DFT results

When LuCoSn (Pnma) is calculated with r²SCAN, the elastic constant (C11) is 130 GPa, the elastic constant (C12) is 44.5 GPa, the elastic constant (C13) is 47.7 GPa, the elastic constant (C22) is 176 GPa, the elastic constant (C23) is 57.2 GPa and the elastic constant (C33) is 132 GPa.